First-principles data

Calculations on a surface Hf atom (bonded to 6 O and H; 1.6 Å below the adsorbate-free surface's top heavy atom) beside the adsorbed product of the step O-SiH2(NEt2)* + H2O → O-SiH2(OH)* + HNEt2 (earlier: SiH2(NEt2)2 binds at O-H and loses NEt2 as HNEt2) on surface-hydroxylated m-HfO2(-111) (2.3 OH_t and 2.3 OH_br per nm²) (0.76 nm⁻² coverage) with HSE06 ΔSCF on r2SCAN+rVV10 geometries (remark: its lab check passed, but had no case like this; its calibration, in a metal, may not carry over; the product may have lower forms; less sure for a transition metal in a compound) yield a core-level Hf 4f7/2 binding energy (from the vacuum level of the adsorbate-free surface, calibrated to one measured line) of 21.34 eV.